crystal & symmetry & system & theory & remark & m_e* [m₀] & lab value \\
\hline
trigonal InGa3Al2As6 & P3m1 & (11-20) plane strained biaxially by -1% & GGA-PBEsol & doubtful: the gap is so narrow that the bands may be inverted & 0.07 & - \\
monoclinic CaPbHfTiO6 & Pm & - & r²SCAN & doubtful: the cell's symmetry or starting geometry may have kept it from a lower structure & 1.10 & - \\
monoclinic In2GaAlO6 & Cm & uniaxial strain ε = +1.5% along [010] & LDA & - & 0.23 & - \\
orthorhombic Sr2BiTaO6 & Pmm2 & at 6 GPa & vdW-DF2 & doubtful & 1.62 & - \\
rhombohedral AgCuBr2 & R3m & uniaxial strain ε = +2.25% along [0001] & GGA-PBE & - & 0.14 & - \\
rutile titanium(IV) oxide & P4_2/mnm & - & GGA-PBEsol & doubtful & 0.82 & TiO2 (anatase, I41/amd): electron mass 1 m_e (single crystal) \\
orthorhombic YAgSTe & Pmm2 & - & r²SCAN & doubtful & 0.49 & - \\
tetragonal Pb3SnTi2O9 & P4mm & - & LDA+U & - & 0.81 & - \\
Zn3S2Se & P3m1 & +3% biaxial strain in the (0001) plane & r²SCAN & - & 0.17 & - \\
triclinic LiHZnP2O7 & P-1 & - & PBE+D3 & - & 0.52 & - \\
trigonal In9Ga3Se6TeS5 & P31m & - & PBEsol+D3(BJ) & - & 0.10 & - \\
monoclinic YAl3O6 & C2/m & -3.6% biaxial strain in (001), no Poisson relaxation & r²SCAN & - & 0.44 & - \\
rhombohedral MgPbSSe & R3m & (11-20) plane strained biaxially by -2.4% & r2SCAN+SOC & - & 0.31 & - \\
BiSbSe3 & Cc & +2% biaxial strain in the (100) plane, other dimensions held & GGA-PBE & - & 0.25 & - \\
βII-trilithium vanadate & - & at 3 GPa & GGA-PBE & doubtful & 8.66 & - \\
orthorhombic HfZrSe4 & Pmmn & - & GGA-PBE & doubtful: the gap is so narrow that the bands may be inverted & 0.48 & - \\
hexagonal ScPbSbBr2 & P-6m2 & - & LAK & - & 0.42 & - \\
β-quartz silicon(IV) oxide & - & +4.5% biaxial strain in (0001), no Poisson relaxation & GGA-PBE & - & 0.49 & SiO2 (amorphous): electron mass 0.5 m_e (film, tunnelling effective mass, thermally grown thin oxide, Fowler-Nordheim tunnelling) \\
Pb6SeTe5 & P2/m & +4.5% shear strain between [100] and [001] & GLLB-SC & - & 0.15 & - \\
orthorhombic ZnCdSeTe & Pmm2 & - & PBE+D3(BJ) & - & 0.07 & - \\
monoclinic W2Mo2SSe7 & Pm & (001) plane strained biaxially by +4.5% & r2SCAN+rVV10 & - & 0.52 & - \\
monoclinic Mo4SeTe7 & Pm & +3% biaxial strain in (001), no Poisson relaxation & LDA & - & 0.76 & - \\
hexagonal cadmium monosulfide (CdS) & P6_3mc & at 4.5 GPa & GGA-PBE & - & 0.13 & CdS (phase not stated) at ambient pressure: electron mass 0.21 m_e (weighted average over directions) \\
rhombohedral InScZnO4 & R3m & at 4 GPa & rev-vdW-DF2 & - & 0.27 & - \\
orthorhombic Mg3Zn5O8 & Imm2 & (010) plane strained biaxially by +0.75% & LDA & - & 0.23 & - \\
orthorhombic barium dioxide (BaO2) & Pnma & at 1.5 GPa & r²SCAN & doubtful & 1.83 & - \\
rhombohedral GaAl6N7 & R3m & +1% biaxial strain in (0001), no Poisson relaxation & GGA-PBEsol & - & 0.38 & - \\
rhombohedral In2SeS & R3m & - & PBE+D3 & - & 0.10 & - \\
ZrSSe & - & ultrathin sheet & LDA & doubtful & 0.39 & - \\
monoclinic YScTa2O8 & P2 & uniaxial strain ε = -0.8% along [010] & GGA-PBE & doubtful & 1.85 & - \\
monoclinic Ga3AlS6 & Cm & - & RPBE+D3 & - & 0.19 & - \\
Mg3CdZn4O8 & Pm & - & PBE+D4 & - & 0.20 & - \\